Q: What does DFT (PBE) give for MgS (space group No. 186)?
A: The crystallographic density D_x is 2.030 g/cm3, the nearest-neighbor distance averaged over all atoms is 2.463 angstrom, the lattice parameter a is 4.037 angstrom, the lattice parameter c is 13.07 angstrom and the mean Mg-site bond distance (CN = 4) is 2.465 angstrom.
In experiments on MgS (Fm-3m), the density is 2.68 g/cm³ (pycnometry).

Task: estimate the PET-OMAD-S (machine-learned potential) result for TaMoN (space group No. 119).
Answer: compression modulus 275 GPa

Task: estimate the r2SCAN meta-GGA result for Ti₃C₂Ge (space group No. 194) (at 1.5 GPa).
Answer: cell volume per atom 12.2 Å3/atom

Task: estimate the DFT (PBEsol) result for In2TeS (space group P4/mmm).
Answer: cell volume per atom 25.8 Å3/atom

Q: What does DFT (PBEsol) give for Li₂TaNbO₆ (space group No. 148)?
A: The m_h* (harmonic average over directions) is 1.843 m0.

Q: What does rSCAN give for Mo₂STe₃ (space group No. 156)?
A: The computed energy gap is 0.29 eV.

Q: What does DFT (PBEsol) give for PdSnSb₂ (space group No. 160)?
A: The enthalpy of formation is -0.01 eV atom⁻¹.

Task: estimate the DFT (PBEsol) result for monoclinic WO3 (space group P21/c) (+2.4% shear strain between [010] and [100]) (remark: doubtful: the cells may differ in a second way, such as a distortion that only some of them made, so their differences needn't come from the stated change).
Answer: m_h* (harmonic average over directions) 1.874 m0, energy relative to the unstrained structure 2.873 meV per atom and tangential stress 1.456 GPa